Computed values

With rVV10, we obtain for an atomically thin sheet of WSeTe (untwisted bilayer, Te facing a hollow of the other layer) (remark: doubtful) an electron affinity of 4.54 eV.
Calculations on an atomically thin sheet of InGaSeTe with HSEsol (remark: doubtful) yield an electron affinity of 4.00 eV.
With PBE+D3, we obtain for an atomically thin sheet of Bi₂SeTe₂ (bilayer, parallel stacking, Te over Bi) an electron affinity of 4.50 eV.
With HSEsol, we obtain for a sheet of BiSbSe2Te (two layers, parallel, Se over Sb) (remark: doubtful) an electron affinity of 4.67 eV.